PBE0-D3(BJ)//ωB97X-D3(BJ) gives the gas-phase dissociation SnF4(thf) → SnF3(thf) + F (thf: tetrahydrofuran) (remark: not checked against measurements) a bond dissociation energy at 0 K of 4.63 eV.

LDA gives the perovskite phase of KNbO₃ ((001) film at +2% biaxial strain, space group Amm2, pseudocubic axes a ≤ b) (remark: not checked against measurements) a mean polar displacement of Nb along a of 0.142 Å, a mean polar displacement of Nb along b of 0.142 Å and a mean polar displacement of Nb along c of 0.000 Å.